Simulation summary

[MS0] triclinic ordered FeSi4As1.5P2.5 (#1), ordered, space group P1, 58% unlike pairs (remark: doubtful: it includes the strain energy of another functional's geometry): energy of formation = -0.18 eV/atom
[DFT-LDA] monoclinic CdAgCsS2 (#13) (remark: doubtful: it includes the strain energy of another functional's geometry): energy of formation = -0.74 eV/atom